With RPBE ΔSCF on r2SCAN+rVV10 geometries, we obtain for an O atom (bonded to C and Ti, and to Ir of the surface; one of 3 alike) of intact adsorbed Ti(OMe)4 on Ir(111) slab with a p(2×2) array of O adatoms in threefold fcc positions (¼ monolayer) (coverage = 0.98/nm2) (remark: its lab check passed, but had no case like this; a bond of the surface opens) a core-level O 1s binding energy (from the Fermi level, calibrated to one measured line) of 530.83 eV.

With HSE06 ΔSCF on r2SCAN+rVV10 geometries, we obtain for a surface O atom (bonded to 2 La, and to Si of the adsorbate; 0.1 Å above the adsorbate-free surface's top heavy atom) beside reacted SiCl4 (split into Cl3Si (on O) and Cl (on La)) on hydroxylated hexagonal La2O3(0001), with 10.0 OH per nm² (coverage 0.83 per nm²) (remark: its lab check passed, but had no case like this; one of several forms of this termination; the surface is metastable, as it has a lower form; other products may be lower; a little less sure, as it converged slowly) a core-level O 1s binding energy (from the vacuum level of the adsorbate-free surface, calibrated to one measured line) of 534.21 eV.

With LAK ΔSCF on r2SCAN geometries, we obtain for an O atom (bonded to 1 Al at 1.78 Å, 1 Hf at 2.10 Å and 1 Zr at 2.22 Å; bonded to the added Al; 3.7 Å into the orthorhombic Hf0.5Zr0.5O2 from the electrode's outer plane that the polarization points away from) at Al on Zr's site (3.1 Å into the orthorhombic Hf0.5Zr0.5O2 from the electrode's outer plane that the polarization points away from) in a stack of orthorhombic Hf0.5Zr0.5O2 between TiN(111) electrodes with 5.6 more O per nm² (remark: atoms' shifts narrowly missed their lab check; one small model of the interface; the oxide has a head-to-head domain wall; the oxide's binding energies are probably too high) a core-level O 1s binding energy (from the Fermi level, calibrated to one measured line) of 531.46 eV.

Calculations on a surface O atom (bonded to 3 Hf, and to In of the adsorbate; 3.2 Å below the adsorbate-free surface's top heavy atom) beside intact adsorbed InMe3 on F-terminated amorphous HfO2 (6.7 F nm⁻²) (coverage = 0.84/nm2) with HSE06 ΔSCF on r2SCAN+rVV10 geometries (remark: its lab check passed, but had no case like this; one small patch, and a learned potential made the glass; the surface is metastable, as it has a lower form) yield a core-level O 1s binding energy (from the vacuum level of the adsorbate-free surface, calibrated to one measured line) of 536.17 eV and a core-level O 1s binding-energy shift (relative to the substrate's own line) of 0.55 eV.

Calculations on a surface O atom (bonded to Ga, and to Zr of the adsorbate; 1.1 Å above the adsorbate-free surface's top heavy atom) beside reacted ZrCl4 (split into Cl3Zr (on Ga and O) and Cl (on Ga)) on bare β-Ga2O3(010) (coverage 0.73 per nm²) with HSE06 ΔSCF on r2SCAN+rVV10 geometries (remark: its lab check passed, but had no case like this; the surface is metastable, as it has a lower form; other products may be lower) yield a core-level O 1s binding energy (from the vacuum level of the adsorbate-free surface, calibrated to one measured line) of 535.63 eV and a core-level O 1s binding-energy shift (relative to the substrate's own line) of -0.66 eV.

With HSE06 ΔSCF on r2SCAN+rVV10 geometries, we obtain for a surface O atom (bonded to Mo of the adsorbate; accepting an H bond from O; 1.6 Å above the adsorbate-free surface's top heavy atom) beside reacted MoF6 (turned into F6MoO (with O from the slab, on Ga)) on GaN(0001), with OH on three in four of the top Ga atoms and H2O on the rest (coverage 0.95 per nm²) (remark: its lab check passed, but had no case like this; the slab has an unscreened polarization field; the surface is metastable, as it has a lower form; the slab's own field lowers the top's lines by roughly 0.2 eV against the substrate's; other products may be lower; less sure, as electrons probably drifted into a level that the hole pulls down) a core-level O 1s binding energy (from the vacuum level of the adsorbate-free surface, calibrated to one measured line) of 537.18 eV.

With PBEsol ΔSCF on r2SCAN+rVV10 geometries, we obtain for a surface O atom (bonded to H and Al, and to In of the adsorbate; accepting an H bond from N, donating an H bond to O; level with the adsorbate-free surface's top heavy atom) beside intact adsorbed InMe3 on AlN(10-10) fully covered with Al-OH and N-H groups (one OH per top Al, one H per top N) (coverage = 1.08/nm2) (remark: its lab check passed, but had no case like this; the surface is metastable, as it has a lower form) a core-level O 1s binding energy (from the vacuum level of the adsorbate-free surface, calibrated to one measured line) of 536.38 eV.

With r2SCAN ΔSCF on r2SCAN+rVV10 geometries, we obtain for a surface O atom (bonded to 3 Zr, and to Si of the adsorbate; 1.1 Å below the adsorbate-free surface's top heavy atom) beside intact adsorbed SiH2(NEt2)2 on hydroxylated monoclinic ZrO2(-111), with 4.5 bridging OH per nm² (coverage 0.75 per nm²) (remark: its lab check passed, but had no case like this; a bond of the surface opens) a core-level O 1s binding energy (from the vacuum level of the adsorbate-free surface, calibrated to one measured line) of 535.26 eV, a core-level O 1s binding-energy shift (relative to the substrate's own line) of 0.60 eV, an initial-state part of the O 1s shift (relative to the substrate's own line) of 0.28 eV and a final-state (screening) part of the O 1s shift (relative to the substrate's own line) of 0.32 eV.

With r2SCAN ΔSCF on r2SCAN+rVV10 geometries, we obtain for a surface O atom (bonded to H and 2 Al, and to Zr of the adsorbate; donating 2 H bonds to O; level with the adsorbate-free surface's top heavy atom) beside the adsorbed product of the step O-H* + Zr(NEtMe)4 → O-Zr(NEtMe)3* + HNEtMe on hydroxylated α-Al2O3(0001) (15.3 bridging OH/nm²) (coverage = 0.73/nm2) (remark: its lab check passed, but had no case like this; the product may have lower forms) a core-level O 1s binding energy (from the vacuum level of the adsorbate-free surface, calibrated to one measured line) of 535.58 eV, a core-level O 1s binding-energy shift (relative to the substrate's own line) of 1.34 eV, an initial-state part of the O 1s shift (relative to the substrate's own line) of 0.93 eV and a final-state (screening) part of the O 1s shift (relative to the substrate's own line) of 0.41 eV.

With PBEsol ΔSCF on r2SCAN+rVV10 geometries, we obtain for an O atom (in C8H19O3Ti; bonded to H and Ti, and to Ti of the surface; donating an H bond to O) of the adsorbed product of the step O-Ti(OtBu)3* + H2O → O-Ti(OH)(OtBu)2* + tBuOH (earlier: Ti(OtBu)4 binds at O-H and loses OtBu as tBuOH) on hydroxylated (001) face of anatase-phase TiO2 bearing 4.7 terminal OH groups per square nanometer (coverage = 0.78/nm2) (remark: its lab check passed, but had no case like this; the real surface's full reconstruction is left out; the product may have lower forms) a core-level O 1s binding energy (from the vacuum level of the adsorbate-free surface, calibrated to one measured line) of 536.82 eV and a core-level O 1s binding-energy shift (relative to the substrate's own line) of 1.14 eV.

Calculations on a surface O atom (bonded to Ga, and to Zn of the adsorbate; 0.1 Å above the adsorbate-free surface's top heavy atom) beside the adsorbed product of the step O-H* + ZnEt2 → O-ZnEt* + C2H6 on GaAs(110), with one OH on each top Ga and one H on each top As (coverage 0.74 per nm²) with PBEsol ΔSCF on r2SCAN+rVV10 geometries (remark: its lab check passed, but had no case like this; the surface is metastable, as it has a lower form; the product may have lower forms) yield a core-level O 1s binding energy (from the vacuum level of the adsorbate-free surface, calibrated to one measured line) of 533.97 eV.

With r2SCAN ΔSCF on r2SCAN+rVV10 geometries, we obtain for an O atom (bonded to C, and to Ru of the surface) of intact adsorbed Ru(acac)3 on bare Ru(0001) (coverage 0.63 per nm²) (remark: its lab check passed, but had no case like this; partly dissociated, with a bond stretched by over 18%) a core-level O 1s binding energy (from the Fermi level, calibrated to one measured line) of 530.59 eV.

Calculations on a surface O atom (bonded to H and Si, and to Ta of the adsorbate; donating an H bond to O; 0.2 Å below the adsorbate-free surface's top heavy atom) beside intact adsorbed TaBr5 on α-cristobalite SiO2(101) surface with 4.9 single silanol groups per nm² (coverage = 0.61/nm2) with PBEsol ΔSCF on r2SCAN+rVV10 geometries (remark: its lab check passed, but had no case like this) yield a core-level O 1s binding energy (from the vacuum level of the adsorbate-free surface, calibrated to one measured line) of 538.95 eV and a core-level O 1s binding-energy shift (relative to the substrate's own line) of 1.01 eV.